First-principles data

crystal  space group  case  method  remark  result
rhombohedral F12 Mn2 Sn1  #148  -  r2SCAN+U  the magnetic order is undecided  net spin moment 0.40 μ_B/atom
tetragonal Fe1 N1  #131  -  r2SCAN  -  net spin moment 0.00 μ_B/atom
rhombohedral Cl1 Cu3 Se3 Te1  #160  -  r2SCAN+rVV10  -  cell volume per atom 22.4 Å3/atom
rhombohedral Li3 O12 U4  #146  -  r2SCAN  -  cell volume per atom 13.4 Å3/atom
orthorhombic La1 Ni5 P3  #63  -  r2SCAN+rVV10  -  formation energy -0.88 eV per atom
double perovskite Ba2LuNbO6  -  -  PBE  -  calculated minimum direct band gap 3.05 eV
tetragonal O8 Rb1 W2 Y1  #126  -  an optimally tuned hybrid (PBE-based, with a spin-orbit correction)  -  calculated E_g^dir − E_g (optimally tuned hybrid) 0.07 eV
rhombohedral Bi1 La1 Te3  #160  -  rev-vdW-DF2  -  net spin moment 0.00 μ_B/atom
orthorhombic Co2 O5 Sr2  #63  -  r2SCAN+U  -  calculated energy gap 1.84 eV
cubic Ca1 H3 Ni1  #221  -  r2SCAN  -  ρ_calc 3.94 g/cm^3; ΔE vs. competing phases -22 meV/atom; E_coh 3.27 eV per atom; DOS at the Fermi level 0.16 per eV per atom
monoclinic As2 Na1 Si2  #12  -  r2SCAN  -  cell volume per atom 23.5 Å3/atom
orthorhombic O3 Sc1 U1  #62  -  r2SCAN+U  -  ρ_calc 8.37 g/cm^3
orthorhombic B3 Sc1 Ta1  #63  no spin  r2SCAN  -  formation energy -0.89 eV per atom
monoclinic Ca1 F12 Ta2  #10  -  r2SCAN+rVV10  -  formation energy -3.66 eV per atom
tetragonal Co1 I6  #86  transition: Néel  r2SCAN+U fit to orders  -  paramagnetic Curie temperature θ_p by total-energy mapping of magnetic orders -5 K; magnon band width W_mag (fit to spin configurations) 1 meV; magnon velocity v_m by energy-mapping analysis 0.5 km/s
orthorhombic H1 O2 V1  #19  -  r2SCAN+rVV10  -  cell volume per atom 8.1 Å3/atom